Simulation summary

With DFT-r2SCAN, we obtain for an O atom (bonded to 2 Ga and 1 Zn; 3.13 Å from the defect) at an O vacancy holding one H (charge -1; as H on metal; the missing O was bonded to 2 Ga and 1 Zn; nearest metals Ga at 1.4 Å, Zn at 1.8 Å, Ga at 2.2 Å, Ga at 3.1 Å and Ga at 3.2 Å) in amorphous Ga-Zn oxide (Ga:Zn = 2:1) (remark: such values missed their lab check; a learned potential made the glass; metals trap two of the electrons) a quadrupole coupling C_Q of ¹⁷O of 4.16 MHz and a field-gradient asymmetry η of 0.19.
With HSE06 on r2SCAN geometries, we obtain for an O atom (bonded to 1 In and 2 Ga; 3.24 Å from the defect) at an O vacancy holding one H (charge -1; as H on metal; the missing O was bonded to 2 In, 1 Ga and 1 Zn; nearest metals In at 1.7 Å, Ga at 1.8 Å, Zn at 2.3 Å, In at 2.5 Å and Zn at 3.8 Å) in amorphous phase of In-Ga-Zn-O with 4:1:1 cation stoichiometry (remark: such values missed their lab check; a learned potential made the glass; metals trap two of the electrons, and in HSE06 such forms are almost never as stable as charge +1) a quadrupole coupling C_Q of ¹⁷O of 5.75 MHz.
Calculations on an O atom (bonded to 1 In and 2 Ga; 3.64 Å from the defect) at an O vacancy (charge 0; the missing O was bonded to 2 In and 2 Ga; nearest metals In at 1.8 Å, Ga at 2.1 Å, Ga at 2.1 Å, In at 2.6 Å and Ga at 3.3 Å) in amorphous indium gallium oxide with an atomic In:Ga ratio of 1:2 with DFT-r2SCAN (remark: such values missed their lab check; a learned potential made the glass) yield a quadrupole coupling C_Q of ¹⁷O of 6.85 MHz and a field-gradient asymmetry η of 0.22.
Calculations on an O atom (bonded to 1 In and 2 Ga; 3.77 Å from the defect) at an O vacancy holding one H (charge -1; as H on metal; the missing O was bonded to 2 Ga and 1 Zn; nearest metals Ga at 1.5 Å, Ga at 1.6 Å, Zn at 2.0 Å, Ga at 3.5 Å and Zn at 3.5 Å) in amorphous phase of In-Ga-Zn-O with 1:3:2 cation stoichiometry with LAK on r2SCAN geometries (remark: such values missed their lab check; a learned potential made the glass; metals trap two of the electrons, and in HSE06 such forms are almost never as stable as charge +1) yield a quadrupole coupling C_Q of ¹⁷O of 4.76 MHz.
With HSE06 on r2SCAN geometries, we obtain for an O atom (bonded to 3 In; 3.52 Å from the defect) at interstitial H (charge -1; as a hydroxyl; nearest metals Zn at 2.5 Å, In at 2.6 Å, In at 2.8 Å, Zn at 2.8 Å and In at 3.5 Å) in amorphous In-Zn oxide (In:Zn = 1:1) (remark: such values missed their lab check; a learned potential made the glass; it may ionize in a larger cell; metals trap two of the electrons, and in HSE06 such forms are almost never as stable as charge +1; includes a lasting rearrangement of the glass) a quadrupole coupling C_Q of ¹⁷O of 6.14 MHz.
Calculations on an O atom (bonded to 1 In, 2 Ga and 1 Zn; 3.13 Å from the defect) at an O vacancy holding one H (charge +1; as H on metal; the missing O was bonded to 1 In and 2 Ga; nearest metals Ga at 1.6 Å, In at 2.5 Å, Ga at 2.8 Å, Ga at 2.8 Å and In at 3.2 Å) in amorphous phase of In-Ga-Zn-O with 2:3:1 cation stoichiometry with LAK on r2SCAN geometries (remark: such values missed their lab check; a learned potential made the glass; includes a lasting rearrangement of the glass) yield a quadrupole coupling C_Q of ¹⁷O of 2.71 MHz.
With HSE06 on r2SCAN geometries, we obtain for an O atom (bonded to 3 In and 1 Zn at 2.04 to 2.31 Å) in amorphous phase of In-Ga-Zn-O with 5:1:6 cation stoichiometry (undefected host, quenched structure no. 6) (remark: such values missed their lab check; a learned potential made the glass) a quadrupole coupling C_Q of ¹⁷O of 3.01 MHz.
Calculations on an O atom (bonded to 1 In and 2 Ga; 2.84 Å from the defect) at interstitial H (charge -1; as H on metal; nearest metals Ga at 1.6 Å, Zn at 2.2 Å, Zn at 2.6 Å, Ga at 3.1 Å and Ga at 3.2 Å) in amorphous phase of In-Ga-Zn-O with 1:2:1 cation stoichiometry with HSE06 on r2SCAN geometries (remark: such values missed their lab check; a learned potential made the glass; usually not the lowest form at this charge; includes a lasting rearrangement of the glass) yield a quadrupole coupling C_Q of ¹⁷O of 5.34 MHz.
Calculations on an O atom (bonded to 3 In and 1 Ga; 3.09 Å from the defect) at interstitial H (charge +1; as a hydroxyl; nearest metals Ga at 2.4 Å, In at 2.6 Å, In at 2.7 Å, In at 2.9 Å and In at 3.1 Å) in amorphous In-Ga oxide (In:Ga = 3:1) with DFT-r2SCAN (remark: such values missed their lab check; a learned potential made the glass) yield a quadrupole coupling C_Q of ¹⁷O of 1.44 MHz and a field-gradient asymmetry η of 0.59.
With HSE06 on r2SCAN geometries, we obtain for an O atom (bonded to 2 In and 1 Ga at 1.89 to 2.20 Å) in amorphous In-Ga-Zn oxide (In:Ga:Zn = 3:1:1) (defect-free, quenched sample 6) (remark: such values missed their lab check; a learned potential made the glass) a quadrupole coupling C_Q of ¹⁷O of 6.60 MHz.
With DFT-r2SCAN, we obtain for an O atom (bonded to 1 Ga and 2 Zn; to 2 Ga and 2 Zn without the defect; 3.19 Å from the defect) at an O vacancy (charge 0; the missing O was bonded to 1 Ga and 2 Zn; nearest metals Ga at 1.5 Å, Zn at 1.6 Å, Zn at 1.8 Å, Zn at 2.9 Å and Zn at 3.8 Å) in amorphous gallium zinc oxide with an atomic Ga:Zn ratio of 1:1 (remark: such values missed their lab check; a learned potential made the glass) a quadrupole coupling C_Q of ¹⁷O of 2.94 MHz and a field-gradient asymmetry η of 0.64.
Calculations on an O atom (bonded to 3 Ga; 3.22 Å from the defect) at an O vacancy holding one H (charge -1; as H on metal; the missing O was bonded to 3 Ga; nearest metals Ga at 1.7 Å, Ga at 1.7 Å, Ga at 2.0 Å, Ga at 3.3 Å and Ga at 3.3 Å) in am-Ga2O3 with LAK on r2SCAN geometries (remark: such values missed their lab check; a learned potential made the glass; metals trap two of the electrons) yield a quadrupole coupling C_Q of ¹⁷O of 3.72 MHz.
Calculations on an O atom (bonded to 4 In; to 3 In without the defect; 3.06 Å from the defect) at interstitial H (charge -1; as a hydroxyl; nearest metals In at 2.6 Å, In at 2.7 Å, In at 2.7 Å, In at 2.9 Å and In at 2.9 Å) in am-In2O3 with HSE06 on r2SCAN geometries (remark: such values missed their lab check; a learned potential made the glass; metals trap two of the electrons, and in HSE06 such forms are almost never as stable as charge +1; includes a lasting rearrangement of the glass) yield a quadrupole coupling C_Q of ¹⁷O of 1.45 MHz.
Calculations on an O atom (bonded to 3 In and 1 Zn; 2.68 Å from the defect) (the higher in coupling of 2 such) at an O vacancy holding two H (charge 0; as two H on metals; the missing O was bonded to 4 In; nearest metals In at 1.9 Å, In at 2.1 Å, In at 2.4 Å, In at 2.6 Å and In at 3.4 Å) in amorphous In-Zn oxide (In:Zn = 2:1) with DFT-r2SCAN (remark: such values missed their lab check; a learned potential made the glass) yield a quadrupole coupling C_Q of ¹⁷O of 4.71 MHz and a field-gradient asymmetry η of 0.33.
Calculations on an O atom (bonded to 2 In and 1 Ga; to 3 In and 1 Ga without the defect; 2.94 Å from the defect) at interstitial H (charge -1; as a hydroxyl; nearest metals Ga at 2.3 Å, Ga at 2.6 Å, In at 2.6 Å, Ga at 2.7 Å and In at 2.7 Å) in amorphous In-Ga oxide (In:Ga = 1:1) with DFT-r2SCAN (remark: such values missed their lab check; a learned potential made the glass; metals trap two of the electrons, and in HSE06 such forms are almost never as stable as charge +1; includes a lasting rearrangement of the glass) yield a quadrupole coupling C_Q of ¹⁷O of 3.92 MHz and a field-gradient asymmetry η of 0.79.
With HSE06 on r2SCAN geometries, we obtain for an O atom (bonded to 2 In and 2 Zn at 1.97 to 2.27 Å) in amorphous indium zinc oxide with an atomic In:Zn ratio of 1:3 (undefected host, quenched structure no. 5) (remark: such values missed their lab check; a learned potential made the glass) a quadrupole coupling C_Q of ¹⁷O of -2.55 MHz.